Calculated properties

* Cd2MgO6Zn3 in P3m1, trigonal, substitutional indium on the cadmium site (site 2 of 2), 1 out of 6: DFT (PBE) (remark: doubtful) energy of substitution -0.85 eV
* Ir2NiRuSi8 in Cmmm, orthorhombic, substitutional zinc on the iridium site, 1 out of 4: r2SCAN meta-GGA energy of substitution 2.62 eV
* RuPdSi4 in R-3m, Ga substituting for Si (10-fold site), 1 in 16: r2SCAN meta-GGA (remark: doubtful: it includes the strain energy of another functional's geometry) energy of substitution 0.11 eV
* ordered Hf1.5Ti0.5CN in P4mm, tetragonal, substitutional sulfur on the nitrogen site (next to 2 Hf and 4 Ti), 1 out of 8: r2SCAN+SOC (remark: doubtful: it includes the strain energy of another functional's geometry) energy of substitution 1.22 eV
* ordered Hf0.2Ti0.8N in R-3m, rhombohedral, substitutional carbon on the nitrogen site (site 2 of 3), 1 out of 20: DFT (PBEsol) (remark: doubtful) energy of substitution 1.72 eV
* K2NaCl3 in P-3m1, Pb substituting for Na, 1 in 4: PET-OMat-S (machine-learned potential) energy of substitution 3.21 eV
* FeLi3N2 in C2/c, monoclinic, substitutional silver on the lithium site (next to 2 Fe, 4 Li and 4 N), 1 out of 12: MACE-MPA-0 (machine-learned potential) energy of substitution 2.70 eV
* Mo4S2Se5Te in P3m1, N substituting for S (site 1 of 2), 1 in 6: MACE-MPA-0+D3(BJ) (machine-learned potential) energy of substitution 2.25 eV
* ClF5Li6 in P2/m, monoclinic, substitutional oxygen on the fluorine site (site 2 of 3), 1 out of 10: DFT-LDA (remark: doubtful: it relaxed to a cell whose proportions differ from the given one's by over 8%) energy of substitution 3.71 eV
* C2NbSi in P6_3mc, hexagonal, substitutional antimony on the niobium site, 1 out of 8: DFT-LDA energy of substitution 2.94 eV
* Au2In2SnSb in Pmm2, Pb substituting for In (site 1 of 4), 1 in 8: LAK (remark: doubtful: it includes the strain energy of another functional's geometry) energy of substitution 0.26 eV
* ordered W0.5Mo0.5SeTe in P3m1, trigonal, substitutional niobium on the tungsten site, 1 out of 4: r2SCAN+D3(BJ) energy of substitution -1.26 eV
* ordered Ta0.5Nb0.5WC2 in P3m1, trigonal, substitutional bismuth on the niobium site, 1 out of 4: AM05 (remark: doubtful: it includes the strain energy of another functional's geometry) energy of substitution 7.54 eV
* AlCuRu in F-43m, cubic, substitutional cadmium on the aluminum site, 1 out of 8: DFT (PBEsol) energy of substitution 1.41 eV
* ordered In0.6Al0.4N in R3m, rhombohedral, substitutional tin on the indium site (site 2 of 3), 1 out of 12: r2SCAN+rVV10 (remark: doubtful) energy of substitution 0.89 eV
* ordered Ge0.25Si0.75 in P2/m, monoclinic, substitutional aluminum on the silicon site (next to 1 Ge and 3 Si), 1 out of 24: PET-OMAD-S (machine-learned potential) energy of substitution 0.48 eV
* trigonal Te in P3221, Sb substituting for Te, 1 in 27: MACE-MPA-0 (machine-learned potential) (remark: doubtful) energy of substitution -0.32 eV
* CaMg7Si4 in P-43m, Bi substituting for Mg (site 1 of 3), 1 in 14: revPBE+D3(BJ) (remark: doubtful: it includes the strain energy of another functional's geometry) energy of substitution 1.42 eV
* α-PbF2 in Pnma, Au substituting for Pb, 1 in 8: DFT-LDA energy of substitution 5.40 eV
* CaPd5Se in P4/mmm, tetragonal, substitutional aluminum on the calcium site, 1 out of 4: PET-OMat-S (machine-learned potential) energy of substitution -0.14 eV
* Cs2ClBr in P4/mmm, Te substituting for Br, under +1.2% of biaxial strain in the (001) plane, 1 in 8: MACE-MPA-0 (machine-learned potential) energy of substitution 3.03 eV
* ordered PtS0.5Se1.5 in P3m1, trigonal, substitutional bromine on the selenium site (site 1 of 3), 1 out of 12: DFT-LDA (remark: doubtful: it includes the strain energy of another functional's geometry) energy of substitution 0.35 eV
* ZrTi4N5 in R-3m, B substituting for N (site 1 of 3), 1 in 20: DFT (PBEsol) energy of substitution 2.61 eV
* Cu2O5S2Sc2Sr3 in I4/mmm, tetragonal, substitutional selenium on the sulfur site, 1 out of 4: TPSS (remark: doubtful: it includes the strain energy of another functional's geometry) energy of substitution 0.05 eV
* ordered Hf0.25Ti0.75N in R-3m, rhombohedral, substitutional carbon on the nitrogen site (next to 3 Hf and 3 Ti), 1 out of 16: DFT (PBEsol) energy of substitution 1.82 eV
* NbS2Te2W in P-6m2, hexagonal, substitutional rhenium on the tungsten site, 1 out of 4: DFT-LDA (remark: doubtful: it includes the strain energy of another functional's geometry) energy of substitution 1.69 eV
* Ge2Si5 in R3m, rhombohedral, substitutional gallium on the silicon site (site 3 of 10), 1 out of 30: DFT (PBEsol) energy of substitution 0.52 eV
* NaCl-type LaO, substitutional nitrogen on the oxygen site, 1 out of 16: SevenNet-0 (machine-learned potential) energy of substitution 2.53 eV
* ordered InP0.25As0.5Sb0.25 in P3m1, trigonal, substitutional germanium on the phosphorus site, 1 out of 4: DFT (PBEsol) energy of substitution 0.76 eV
* AcBa3 in P6_3/mmc, hexagonal, substitutional yttrium on the barium site, 1 out of 18: DFT (PBEsol) energy of substitution 0.49 eV
* CsO in Immm, N substituting for O, 1 in 16: r2SCAN meta-GGA energy of substitution 2.82 eV
* AgCl6Cs2Sb in I4/mmm, tetragonal, substitutional bromine on the chlorine site, 1 out of 18: PET-OMat-S+D3(BJ) (machine-learned potential) energy of substitution 0.40 eV